Q: What does r²SCAN give for Cd substituting for Li in LiIO3 [P3] (1 in 6)?
A: The substitution energy is 4.07 eV.

Task: estimate the r²SCAN+D3(BJ) result for a 2D form of Nb₃TeCl₇ [P-3m1, No. 164] (2L).
Answer: IP 5.38 eV

Task: estimate the MACE-MPA-0 (machine-learned potential) result for Al₄Co₈NbTi₃ [Pm-3m, No. 221].
Answer: Hill shear modulus 88.27 GPa, VRH-averaged elastic modulus E 231.2 GPa, highest Gamma-point phonon wavenumber of the calculated cell 359.6 cm-1, enthalpy of mixing ΔH_mix from the Fm-3m end members TiCo₂Al and NbCo₂Al -3.109 meV per atom, polycrystalline Poisson's ratio ν (Hill average) 0.310 and longitudinal acoustic velocity (polycrystalline average) 6.891 km s⁻¹

Q: What does GGA-PBEsol give for the (10-10) surface plane of Sc₃O [R-3c, No. 167] (4.8 Å thick film)?
A: The workfunction is 3.03 eV.